DFT results

ZrTa3Nb4N8 in P3m1, +0.5% biaxial strain in the (0001) plane / GGA-PBE / volume 11.0 Å³ per atom
Ni₂Co₃Fe₅ in Cmmm / SevenNet-l3i5 (machine-learned potential) / volume 11.3 Å³ per atom
Ni₇CoSiGe₇ in Cm, +0.75% biaxial strain in the (100) plane / PET-OMat-S (machine-learned potential) / volume 13.5 Å³ per atom
InBPAs in Pmm2 / PET-OMat-S (machine-learned potential) / volume 19.3 Å³ per atom